DFT results

1. Zn$_{2}$SnO$_{4}$ (P$_{4122}$), with 12.5% of Zn replaced by Al (3.1 × 10^21 cm^-3), periodically repeated neutral dopants, site with 6 O neighbors, r2SCAN lattice constants of the pristine host, no SOC: r2SCAN (remark: the same calculation in HSE06 missed its lab check) electron optical effective mass 0.624 m_e, bare free-carrier plasmon energy 2.61 eV
2. wurtzite CdS (P6₃mc) with an Ga-for-Cd substitution of 6.25%, 1.2×10²¹ per cm³, periodic doping, neutral charge state, lattice vectors held at pristine r2SCAN+rVV10 values, SOC off: TASK on r2SCAN geometries (remark: the same calculation in HSE06 missed its lab check; the mass is rough, as the band is strongly mixed) electron optical effective mass 0.515 m_e, bare free-carrier plasmon energy 1.83 eV
3. MgZnO2 (Pmc21) with H on 6.25% of the O sites (2.6×10²¹ cm⁻³), ordered alloy, periodic array of neutral dopants, site beside 2 Mg and 2 Zn, at the undoped r2SCAN lattice, site symmetry m, no spin-orbit coupling: LAK on r2SCAN geometries (remark: the same calculation in HSE06 missed its lab check; another form is close in energy, and other methods may prefer it) electron optical effective mass 0.719 m_e, bare free-carrier plasmon energy 2.25 eV